Calculated properties

formula; symmetry; method; ΔE_f [eV/atom]
HfGeSi2O8; P3; r²SCAN; -2.82